{"formula": "PH3 adsorbed on bare Ru(0001)", "case": "coverage 0.99 per nm², intact", "xc": "RPA@PBEsol//r2SCAN+rVV10", "remark": "not checked against measurements; at best metastable, as a reacted form is lower in r2SCAN+rVV10", "adsorption energy (negative if bound) [eV]": -1.55}
{"formula": "organosilicate glass (SiCOH) with two methyl groups to three Si (modelled as Si27C18O45H54)", "case": "one H2 molecule, at one cell's lowest site, centred 3.07 Å from the nearest atom of the undisturbed glass, closest contact H to O 2.88 Å", "xc": "r2SCAN+rVV10", "remark": "not checked against measurements; the glass is a bond-switching model", "binding energy of the dissolved species in the host (free gas as zero, negative if bound) [eV]": -0.11, "solution-energy zero-point correction ΔE_ZPE [eV]": 0.04}
{"formula": "GaAs (gallium arsenide)", "case": "Ti_Ga, net charge +1 per defect, number density 1 x 10^20/cm^3, scattering by free charge carriers excluded", "xc": "r2SCAN + T-matrix and Boltzmann transport", "remark": "this method missed its lab check on dopants that give free carriers; the defect's scattering is probably a little low", "phonon thermal conductivity at 300 K with defect-induced force-constant changes but no mass difference [W/(m K)]": 27.9}
{"formula": "amorphous Al2O3 sandwiched between Mo(110) electrodes with 6.2 additional O atoms/nm²", "case": "O atom (bonded to 3 Al at 1.76 to 1.87 Å; 2.7 Å from the defect's centre; 3.7 Å into the amorphous Al2O3 from the electrode's outer plane) at an O vacancy (1.2 Å outside the electrode's outer plane) in a stack", "xc": "r2SCAN", "remark": "one small model of the interface; the stack has a lower, rebuilt form", "O Bader charge (ground state) [e]": -1.73, "number of extra electrons on the core-ionised atom in bands within approximately 1 eV of the Fermi level": 0.00}
{"formula": "clean monoclinic HfO2(001) slab", "case": "C atom (bonded to H and 2 C; one of 5 alike) of intact adsorbed aniline, adsorbate coverage of 0.95 per nm²", "xc": "PBEsol ΔSCF on r2SCAN+rVV10 geometries", "remark": "its lab check passed, but had no case like this; the surface is metastable, as it has a lower form", "C 1s core ionization energy (relative to the vacuum level of the surface with no adsorbate, calibrated using one experimental peak) [eV]": 290.32}
{"formula": "sapphire (alumina)", "case": "Ir_Al, most favourable atomic arrangement for each defect charge", "xc": "DD-r2SCAN", "remark": "not checked against measurements", "lowest principal value of the force dipole tensor at defect charge q = 0 (positive when it dilates the crystal) [eV]": 11.1, "intermediate eigenvalue of the elastic dipole tensor in charge state 0 (positive for lattice expansion) [eV]": 12.1, "P1 in the 0 charge state (elastic dipole principal values ordered P1 ≥ P2 ≥ P3, positive for dilatation of the crystal) [eV]": 12.1}
{"formula": "a-Si3N4 with 4.3 NH2/nm² and 4.3 NH/nm²", "case": "reaction Mo(CO)6 → MoC6O6(NH2)* (in which the surface's Si-N bond parts, with what it took from the surface in brackets) at a full inhibitor layer of 1,2,4-triazole (bound by triazole + NH2* → C2H2N3* + NH3; 3.4 per nm²), surface cell area 1.16 nm², p = 10 Pa", "xc": "transition-state theory on HSE06-D3(BJ)//r2SCAN+rVV10", "remark": "not checked against measurements; its edge-sharing tetrahedra may be unusually reactive; one patch of a glass that a learned potential made; the slab has a lower form; with estimated vibrations", "log10(net TOF / s⁻¹) at 150 °C, without competing reactions": -16.7, "log10(net TOF / s⁻¹) at 250 °C, without competing reactions": -13.6, "log10(net TOF / s⁻¹) at 350 °C, without competing reactions": -11.5}
{"formula": "amorphous In-Ga-Zn-O (In:Ga:Zn = 2:2:1)", "case": "In atom (with a share of the trapped electrons; neighbours O at 2.15, 2.21, 2.23, 2.24 and 2.30 Å; nearest metal In at 2.90 Å; 4.12 Å from the defect) at interstitial H (charge -1; as a hydroxyl; nearest metals In at 2.6 Å, In at 2.6 Å, In at 2.7 Å, Ga at 2.8 Å and In at 2.8 Å)", "xc": "HSE06 on r2SCAN geometries", "remark": "such values missed their lab check, which had only other elements; a learned potential made the glass; it may ionize in a larger cell; metals trap two of the electrons, and in HSE06 such forms are almost never as stable as charge +1", "¹¹⁵In quadrupolar coupling constant C_Q [MHz]": 112, "electric-field-gradient (EFG) asymmetry η": 0.68}
{"formula": "(110) ZnF2", "case": "ligand transfer F* + SiCl2(CH3)2 → Cl* + SiFCl(CH3)2, which hands Cl to a top Zn atom (originally bonded to 5 F), in-plane supercell area: 1.65 nm2", "xc": "ωB97M-V//r2SCAN+rVV10", "remark": "r2SCAN+rVV10 missed its lab check on barriers", "intrinsic barrier from the adsorbed state [eV]": 0.83, "transition-state energy relative to the separated reactants [eV]": -0.23, "reverse barrier from the adsorbed products [eV]": 0.77, "highest overall barrier between any state and a later state, with the desorption step counted [eV]": 0.83}
{"formula": "InGaZnO4 (IGZO)", "sg": "P2/m", "case": "Li_Zn–Zn_Ga, no cation disorder, lowest-energy defect geometry at each charge", "xc": "DD-r2SCAN", "remark": "not checked against measurements", "relaxation volume of the defect with charge 0 [Å³]": 5.1, "rate of change of formation energy with (001) in-plane biaxial tensile strain at charge 0 [meV/%]": -80, "strain derivative of the defect formation energy under uniaxial tension along [100], charge state 0 [meV/%]": -61}
{"formula": "gaseous Pd(MeCp)2", "xc": "r2SCAN-D4//PBE0-D3(BJ)", "remark": "a ground state's spin is unsure", "singlet-state energy minus triplet-state energy [kJ mol⁻¹]": 0.1}
{"formula": "Si(001)-(2×1) with all other surface sites capped by H", "case": "reaction Ge2H6(g) → GeH3* + GeH3* (dissociative adsorption; GeH3 goes to the Si atom and GeH3 to the Ge atom) at the two atoms of one dimer (bare Si and bare Ge), 2.36 nm² simulation cell", "xc": "transition-state theory on rev-vdW-DF2//r2SCAN+rVV10", "remark": "r2SCAN+rVV10 missed its lab check on barriers; a lower path may exist", "base-10 logarithm of the rate constant (s⁻¹) at 800 °C, with the adsorbed state as the initial state": 9.6, "base-10 logarithm of the rate constant (s⁻¹) at 1000 °C, with the adsorbed state as the initial state": 10.1}
{"formula": "gas-phase dissociative ionization e⁻ + SiF(OEt) → SiF + OEt⁺ (rearranged) + 2 e⁻", "xc": "PBE0-D3(BJ)//ωB97X-D3(BJ)", "remark": "not checked against measurements", "thermochemical onset at 0 K [eV]": 11.11}
{"formula": "N_O defect in a-In-Zn-O (In/Zn = 5/1)", "case": "at an O site with original bond lengths of 1.86 and 1.98 Å (Zn–O) and 2.04 Å (In–O)", "xc": "r2SCAN", "remark": "a learned potential made the glass; not checked against measurements, and a related check on crystals missed; one site in one model; in a larger cell the conduction band may take its electrons", "(+1/−1) charge transition level above the VBM [eV]": 1.00}
{"formula": "gas-phase dissociative electron attachment e⁻ + SiH3(iPr) → SiH3⁻ + iPr", "xc": "r2SCAN-D4//ωB97X-D3(BJ)", "remark": "not checked against measurements", "thermochemical onset at 0 K [eV]": 1.78}
{"formula": "an isolated pair of neutral C and Si atoms", "case": "lowest electronic state found, head-on collision, by centre-of-mass energy", "xc": "scalar-relativistic CCSD(T)", "remark": "not checked against measurements", "minimum interatomic separation R_min in a collision at 30 eV [Å]": 0.932, "minimum interatomic separation R_min in a collision at 100 eV [Å]": 0.668, "minimum interatomic separation R_min in a collision at 300 eV [Å]": 0.4647, "minimum interatomic separation R_min in a collision at 1000 eV [Å]": 0.2887, "minimum interatomic separation R_min in a collision at 3000 eV [Å]": 0.1603}
{"formula": "ionizing collision of an electron with a free COF2 molecule producing FCO + F⁺ + 2e", "xc": "r2SCAN-D4//ωB97X-D3(BJ)", "remark": "not checked against measurements", "thermochemical onset at 0 K [eV]": 22.67}
{"formula": "gas-phase dissociative ionization e⁻ + MoMeCl4 → MoMeCl3⁺ + Cl + 2 e⁻", "xc": "CCSD(T)//ωB97X-D3(BJ)", "remark": "not checked against measurements; some of this molecule's thresholds have a large triples correction", "thermochemical onset at 0 K [eV]": 10.57}
{"formula": "formation of Ti(OH)3(NH2) and TiF(OH)3 from HF and Ti(OH)3(NHTi(OH)3) in an aqueous medium", "case": "undissociated species, c = 1 mol/L, pure H2O as implicit solvent only", "xc": "PBE0-D3(BJ)/SMD//B3LYP-D4", "remark": "checked against only a few measurements; the continuum hydrates HF too weakly", "ΔG at 25 °C [kJ mol⁻¹]": -119.4}
{"formula": "aqueous Ge(OH)F2-OGe(OH)3 + H2O2 reaction (Ge–O cleaved, etchant O–O bond preserved, GeO2 cluster model)", "case": "3 additional explicit H₂O, etchant at 1 mol L⁻¹, associative reaction path", "xc": "ωB97M-V/SMD//B3LYP-D4", "remark": "this method missed its lab check", "Gibbs free energy change for forming the third intermediate (adduct) from the isolated reactants at 25 °C [kJ mol⁻¹]": 15.4, "Gibbs free energy of the fourth transition state (H transfer) relative to the separated reactants at 25 °C [kJ mol⁻¹]": 19.2, "ΔG for forming the fourth intermediate, an adduct, from the isolated reactants at 25 °C [kJ mol⁻¹]": 15.5, "relative Gibbs energy of transition state 5 (Ge–O scission, 25 °C, separated reactants = 0) [kJ mol⁻¹]": 27.6, "Gibbs free energy change from the separated reactants to the product complex at 25 °C [kJ mol⁻¹]": 17.5}
{"formula": "gas-phase dissociative electron attachment e⁻ + TiCpCl2 → TiCpCl + Cl⁻", "xc": "ωB97M-V//ωB97X-D3(BJ)", "remark": "not checked against measurements", "thermochemical onset at 0 K [eV]": 0.78}
{"formula": "cyclo[CCHCHCHCH]* on Si-terminated HfSi(210) (b < c < a setting)", "xc": "r2SCAN+rVV10//rev-vdW-DF2", "remark": "the same calculation in rev-vdW-DF2 missed its lab check", "energy of formation from CH4(g) and H2(g) [eV]": 5.39}
{"formula": "GaN (gallium nitride)", "sg": "P6_3mc", "case": "glide on (10-10) with slip vector 1/3[-12-10], glide between the more closely spaced pair of atomic layers, 0.92 Å apart", "xc": "r2SCAN", "remark": "not checked against measurements", "γ_usf with in-plane atomic positions held fixed and relaxation along the plane normal [mJ/m²]": 3103, "normalised shear displacement at the peak of the γ-line, out-of-plane relaxation only": 0.5, "ideal shear strength (atoms relaxed only normal to the slip plane) [GPa]": 43.97}
{"formula": "monoclinic HfO2(010) between TiN(001) electrodes", "case": "Hf atom (bonded to 6 O at 1.96 to 2.25 Å and 1 N at 2.88 Å; 2.8 Å from the defect's centre; 2.8 Å into the monoclinic HfO2(010) from the electrode's outer plane) at an O vacancy (2.0 Å into the monoclinic HfO2(010) from the electrode's outer plane) in a stack", "xc": "PBEsol ΔSCF on r2SCAN geometries", "remark": "atoms' shifts narrowly missed their lab check; one small model of the interface; the stack has a lower, rebuilt form; the oxide's binding energies are probably too high", "Hf 4f XPS binding energy difference (solid vs. Fermi level minus gas-phase HfF4 vs. vacuum level) [eV]": -8.62}
{"formula": "gaseous AlMe(iPr)⁺", "case": "singlet, cation of: isopropyl(methyl)aluminium", "xc": "ωB97X-D3(BJ)", "Hirshfeld partial charge on aluminum [e]": 0.91, "Hirshfeld fragment charge of the CH3 ligand [e]": 0.00, "Hirshfeld charge on the isopropyl group [e]": 0.08}
{"formula": "bare Mo(110)", "case": "reaction MoO2Cl2 → MoO2Cl* + Cl* at a full inhibitor layer of ethanol (bound by EtOH → C2H5O* + ½ H2; 5.9 per nm²), 1.54 nm² cell", "xc": "rev-vdW-DF2//r2SCAN+rVV10", "remark": "not checked against measurements; the inhibitors move aside, over an unknown barrier", "adsorbed-product state energy with respect to the isolated reactants [eV]": -2.59}
{"formula": "single Ta-for-Si substitution in the terminating Si plane of NbSi2(10-12)", "xc": "rev-vdW-DF2", "remark": "this method missed its lab check on pure metals", "formation energy of substitutional Ta on the Si site (referenced to the elemental solids) [eV]": 2.20, "segregation energy relative to the equivalent site 4.1 Å below the surface (negative if this site is favored) [eV]": 0.39}
{"formula": "gas-phase dissociative ionization e⁻ + ZnMe(CH2SiMe3) → Zn(CH2SiMe3) + CH3⁺ + 2 e⁻", "xc": "ωB97M-V//ωB97X-D3(BJ)", "remark": "not checked against measurements", "thermochemical onset at 0 K [eV]": 12.90}
{"formula": "hydroxylated wurtzite ZnO(0001) with 5.6 bridging OH per nm², after replacing 3.7 OH per nm² by F", "case": "in-plane supercell area: 1.08 nm2", "xc": "HSE06//r2SCAN+rVV10", "remark": "the polar slab has an unscreened field", "HOMO level of the slab's upper half relative to vacuum [eV]": -6.76, "LUMO level of the upper half of the slab relative to vacuum [eV]": -3.83}
{"formula": "SiH2Cl2 adsorbed on an isolated graphene sheet", "case": "0.77 intact molecules per nm²", "xc": "r2SCAN+rVV10", "min. nonbonded d(Cl···C), Cl in adsorbate, C in surface [Å]": 3.56, "largest change in Si-Cl bond length on adsorption [Å]": 0.002, "largest change in Si-H bond length on adsorption [Å]": 0.000}
{"formula": "surface reaction Rh(CH2CHCH2)(ads) → Rh(ads) + CH2CHCH2(ads) on Rh(111) (O precoverage 11.9 nm⁻²)", "case": "periodic surface cell of 1.01 square nanometres", "xc": "RPBE//rev-vdW-DF2", "remark": "the layer rearranges into a higher form than its reference, and a lower one may exist; the barrier may be too high, as the path starts above the reactants' lowest state", "activation energy from the adsorbed reactant [eV]": 2.29, "reverse activation energy relative to the separately adsorbed products [eV]": 1.08}
{"formula": "gaseous GaH2⁻", "case": "singlet, anion of: gallium dihydride", "xc": "ωB97X-D3(BJ)", "Hirshfeld partial charge on gallium [e]": -0.45, "Hirshfeld charge per H atom [e]": -0.28}